Computed values

HSE06-D3(BJ)//r2SCAN+rVV10 predicts that the etch step (*Si)2(*SiH)SiF + HF(g) + HF(g) → (*Si)(*SiH)SiF2 + *SiH + HF(g) (HF breaking the Si-Si back bond, with a second HF as the proton's relay) on Si(100) 2×1 with both atoms of every dimer bearing one H (lateral cell area of 1.18 nm²) (remark: r2SCAN+rVV10 missed its lab check on barriers) has an activation energy from the adsorbed state of 1.57 eV, an apparent activation barrier relative to the separated reactants of 0.89 eV and a reverse activation energy from an intermediate of 1.78 eV.
HSE06-D3(BJ)//r2SCAN+rVV10 predicts that the etch step (*O)SiF3 + *Si-F → *O-*Si + SiF4(g) (SiF4 leaving, with a neighbour's F; once the site has reacted with 2 HF) on SiO2(101) (α-cristobalite) with 4.9 F nm⁻² (lateral cell area of 1.63 nm²) (remark: r2SCAN+rVV10 missed its lab check on barriers; a lower path may exist) has an Ea of 3.03 eV and a reverse activation barrier relative to the adsorbed products of 0.42 eV.